CsHgN3O6 in R3 (-1.5% biaxial strain in the (0001) plane) was studied in WC (remark: doubtful), where its hole mass (harmonic mean over directions) equals 1.279 m_e.
Li2MnSnSe4 in I-4 (+1.5% biaxial strain in the (110) plane) was studied in DFT (r2SCAN) (remark: doubtful), where its hole mass (harmonic mean over directions) equals 0.911 m_e.
Within BEEF-vdW, KNaPH in P3m1 (+3% uniaxial strain along [11-20], other dimensions held) is found to have a hole mass (harmonic mean over directions) of 1.161 m_e, an energy relative to the unstrained cell of 2.498 meV/atom and a uniaxial stress, positive in tension of 1.158 GPa.
Within rVV10, Ge2Sn3ZnO6 in P4mm (at 2 GPa) is found to have a hole mass (harmonic mean over directions) of 1.353 m_e.